Simulation summary

diamond-cubic Ge, substitutional Nb (Nb$_{Ge}$), charge 0, spin moment 1 μ$_{B}$, Nb off-site after relaxation, vacancy–interstitial-like geometry by r2SCAN (remark: rough, as its electronic state depends on the k-points) -> niobium–germanium separation for the 5th closest Ge in the combined coordination environment of Nb and its unrelaxed site 2.69 Å, radial force constant for the 5th shortest Nb–Ge contact (counting Ge atoms neighbouring Nb or its unrelaxed site) 4.4 eV/Å², niobium–germanium separation for the 6th closest Ge in the combined coordination environment of Nb and its unrelaxed site 2.72 Å, radial force constant for the 6th shortest Nb–Ge contact (counting Ge atoms neighbouring Nb or its unrelaxed site) 2.9 eV/Å², niobium–germanium separation for the 7th closest Ge in the combined coordination environment of Nb and its unrelaxed site 2.95 Å, radial force constant for the 7th shortest Nb–Ge contact (counting Ge atoms neighbouring Nb or its unrelaxed site) 1.8 eV/Å²